{"formula": "non-crystalline InGaZnO4 formed by cooling at 270 kelvin per picosecond", "case": "In atom (bonded to 6 O; 4.00 Å from the defect) at interstitial H (charge -1; as a hydroxyl; nearest metals Ga at 2.4 Å, In at 2.5 Å, Zn at 2.6 Å, In at 2.7 Å and Zn at 2.7 Å)", "xc": "r²SCAN", "remark": "not checked against measurements; a learned potential made the glass; it may ionize in a larger cell; metals trap two of the electrons, and in HSE06 such forms are almost never as stable as charge +1; includes a lasting rearrangement of the glass; without the cell's charged background, about 0.2 eV higher per unit of positive charge; with the core hole its sign may differ", "In 1s binding energy shift in the initial-state approximation, relative to the In mean in the pristine film [eV]": -0.50, "initial-state chemical shift of the In 1s XPS binding energy from the same atom's defect-free value [eV]": 0.07}
{"formula": "bixbyite In2O3", "sg": "No. 206", "case": "Bi atom occupying an In lattice site (Bi_In), In site, CN = 6 (O), d_avg = 2.19 Å, M = 1 μB (q = +1), 0 μB (q = 0)", "xc": "r²SCAN", "remark": "such barriers missed their lab check, and real ones can be far lower", "classical barrier for electron capture at charge state +1 (configuration-coordinate diagram) [eV]": 0.00, "Marcus activation energy for electron capture by the defect in charge state +1 [eV]": 0.00}
{"formula": "Si(100)-(2×1), with one H on each dimer atom", "case": "Ni atom (in C10H10Ni; bonded to 8 C) of reacted NiCp2 (inserted into a surface Si-Si bond), coverage 0.85 per nm²", "xc": "r2SCAN ΔSCF on r2SCAN+rVV10 geometries", "remark": "not checked against measurements; other products may be lower; less sure for a transition metal in a compound", "Ni 2p3/2 BE shift from Ni with 4 bonded C neighbors in Ni(CO)4 vapor [eV]": -3.55, "initial-state part of BE(Ni 2p3/2) − BE(2p3/2 of Ni bonded to 4 C in Ni(CO)4 gas) [eV]": -2.24, "Ni 2p3/2 core-level shift minus its initial-state part, relative to Ni bonded to 4 C in gas-phase Ni(CO)4 [eV]": -1.31}
{"formula": "monoclinic ZrO2", "sg": "P21/c", "case": "As on Zr's site, charge 0, spin 1/2, about C1 symmetry, nucleus: Zr with 7 O at 2.04 to 2.27 Å, 3.68 Å from the atom with the most spin", "xc": "r2SCAN on HSE06 geometries", "remark": "this charge is never the stable one; the isotropic part is numerically unsure by about 3 MHz; the isotropic part lacks core polarization; in a test radical the isotropic part was over 25% off the all-electron value", "isotropic ⁹¹Zr HFCC [MHz]": -6.30}